Computed values

compound & space group & system & functional & remark & result & expt. \\
\hline
CuPt-ordered Ga0.5In0.5As & - & neutral indium interstitial (In_i), 28-atom cell, from the pure elements & PET-OMAD-S (machine-learned potential) & - & ΔEf 2.41 eV & - \\
In4AsSb3 & P-43m & - & PBEsol & - & a 6.414 angstrom; calculated density 5.660 g cm⁻³; mean nearest-neighbor separation 2.730 angstrom; average distance d_avg from In to the 4 nearest atoms 2.779 angstrom & - \\
NaSnN & P63mc & (11-20) surface, 8.3 Å film & vdW-DF-C09 & - & ionization energy 3.23 eV & - \\
(1 0 0) D023 ZrAl3 surface & - & 10.0 Å film & PBE & - & mean nearest-neighbor separation 2.837 angstrom; film thickness (nucleus to nucleus) 8.402 angstrom; separation of the closest pair of atoms 2.803 angstrom & - \\
eta2-AlCu & C2/m & Fe substituting for Al (next to 5 Al and 6 Cu), 1 in 15 & r2SCAN & - & DOS within ~0.4 eV of EF 0.237 states/eV per atom; spin polarization ratio near the Fermi energy -12.27 %; cell spin magnetic moment 2.954 μB; largest on-site spin moment 2.863 μB & - \\
ZnSe & - & (110)-oriented film, about 10 Å thick & revTPSS & - & electron affinity (EA) 3.65 eV & - \\
(10-10) wurtzite InP surface & - & 14.2 Å film & r2SCAN & - & ionization energy 5.35 eV & InP (phase not stated): ionisation energy = 5.69 eV (photothreshold) \\
Sr3CrN3 & P63/m & (0001) surface, 7.9 Å film & PBE & doubtful & DOS within ~0.2 eV of EF 0.324 states/eV per atom & - \\
(0 1 0) aragonite-type PbCO3 surface & - & 10.3 Å film & WC & - & E_surf 0.54 J/m² & - \\
Ba2CuO2Cl & #166 & neutral copper vacancy (V_Cu), 24-atom cell & PBEsol & - & mean outward NN displacement Δr around the defect 0.298 angstrom; largest atomic shift in the host crystal 0.298 angstrom & - \\
PtPdTe4 & #14 & - & r²SCAN+rVV10 & doubtful: it includes the strain energy of another functional's geometry & formation enthalpy -0.29 eV per atom & - \\
Ca3CTe & #221 & - & MACE-MPA-0 (machine-learned potential) & - & formation enthalpy -0.62 eV per atom & - \\